Calculated properties

6H hexagonal perovskite Ba3Cr2MoO9 was studied in r2SCAN+U and HSE06, where its high-frequency relative permittivity equals 5.26, its ionic dielectric constant equals 14.1, its real part of the refractive index equals 2.29, its refractive index anisotropy (Δn) equals 0.073, its normal-incidence reflectance below the band gap equals 0.154 and its high-frequency polarizability α∞ equals 27.6 Å³ per formula unit.

Within r2SCAN and PBEsol+U, SrGaIrO5 in C2/c, no. 15 is found to have a high-frequency relative permittivity of 11.6, an ionic dielectric constant of 10.6, a real part of the refractive index of 3.40, a refractive index anisotropy (Δn) of 1.343, a normal-incidence reflectance below the band gap of 0.298 and a high-frequency polarizability α∞ of 19.4 Å³ per formula unit.

BaCrF6 in C2/m, no. 12 was studied in r2SCAN+U and HSE06 (remark: has imaginary modes), where its high-frequency relative permittivity equals 2.54, its real part of the refractive index equals 1.59, its refractive index anisotropy (Δn) equals 0.054, its normal-incidence reflectance below the band gap equals 0.052, its high-frequency polarizability α∞ equals 9.01 Å³ per formula unit and its highest infrared-active longitudinal optical mode frequency equals 708 1/cm.

elpasolite K2NaYF6 was studied in hybrid DFT (HSE06), where its high-frequency relative permittivity equals 1.92, its real part of the refractive index equals 1.38, its refractive index anisotropy (Δn) equals 0.000, its normal-incidence reflectance below the band gap equals 0.026 and its high-frequency polarizability α∞ equals 9.29 Å³ per formula unit.

Cu2Nb8O21 in C2/m, no. 12 was studied in DFT (r2SCAN), where its high-frequency relative permittivity equals 7.42, its ionic dielectric constant equals 24.6, its real part of the refractive index equals 2.72, its refractive index anisotropy (Δn) equals 0.181, its normal-incidence reflectance below the band gap equals 0.214 and its high-frequency polarizability α∞ equals 55.5 Å³ per formula unit.

Within hybrid DFT (HSE06), Ba3VO5 in P4/ncc, no. 130 is found to have a high-frequency relative permittivity of 3.78, a real part of the refractive index of 1.94, a refractive index anisotropy (Δn) of 0.027, a normal-incidence reflectance below the band gap of 0.103 and a high-frequency polarizability α∞ of 18.2 Å³ per formula unit.

Pb2(CO3)Br2 (lead bromocarbonate) in P4/mbm, no. 127 was studied in DFT (r2SCAN), where its high-frequency relative permittivity equals 4.84, its real part of the refractive index equals 2.20, its refractive index anisotropy (Δn) equals 0.037, its normal-incidence reflectance below the band gap equals 0.141, its high-frequency polarizability α∞ equals 21.5 Å³ per formula unit and its highest infrared-active longitudinal optical mode frequency equals 1564 1/cm.

NdTm3S6 in P21/m, no. 11 was studied in hybrid DFT (HSE06), where its high-frequency relative permittivity equals 6.04, its real part of the refractive index equals 2.46, its refractive index anisotropy (Δn) equals 0.036, its normal-incidence reflectance below the band gap equals 0.178 and its high-frequency polarizability α∞ equals 34.3 Å³ per formula unit.

Na(C2H5O2N)(NO3) in Cc was studied in hybrid DFT (HSE06), where its high-frequency relative permittivity equals 2.22, its real part of the refractive index equals 1.49, its refractive index anisotropy (Δn) equals 0.132, its normal-incidence reflectance below the band gap equals 0.039 and its high-frequency polarizability α∞ equals 10.2 Å³ per formula unit.

Within hybrid DFT (HSE06), W2MoS6 in P3m1, no. 156 is found to have a high-frequency relative permittivity of 10.1, a real part of the refractive index of 3.18, a refractive index anisotropy (Δn) of 1.429, a normal-incidence reflectance below the band gap of 0.272 and a high-frequency polarizability α∞ of 30.2 Å³ per formula unit.

Lu3CuO6 in P-1, no. 2 was studied in DFT (r2SCAN), where its high-frequency relative permittivity equals 5.92, its ionic dielectric constant equals 10.4, its real part of the refractive index equals 2.43, its refractive index anisotropy (Δn) equals 0.582, its normal-incidence reflectance below the band gap equals 0.174 and its high-frequency polarizability α∞ equals 18.1 Å³ per formula unit.

BaCuSF in P4/nmm was studied in hybrid DFT (HSE06), where its high-frequency relative permittivity equals 4.65, its real part of the refractive index equals 2.16, its refractive index anisotropy (Δn) equals 0.278, its normal-incidence reflectance below the band gap equals 0.134 and its high-frequency polarizability α∞ equals 9.95 Å³ per formula unit.